Calculated properties

We ran r2SCAN on an O atom (bonded to 1 In, 1 Ga and 1 Zn; to 1 In, 1 Ga and 2 Zn without the defect; 2.79 Å from the defect) at an O vacancy holding one H (charge -1; as H on metal; the missing O was bonded to 2 In and 1 Ga; nearest metals In at 1.4 Å, In at 2.1 Å, Ga at 2.7 Å, Ga at 3.2 Å and Zn at 3.2 Å) in amorphous InGaZnO4 of low density (5.53 g/cm³) (remark: such values missed their lab check; a learned potential made the glass; it may ionize in a larger cell; metals trap two of the electrons, and in HSE06 such forms are almost never as stable as charge +1) and found that its quadrupole coupling C_Q of ¹⁷O is 5.11 MHz and its field-gradient asymmetry η is 0.22.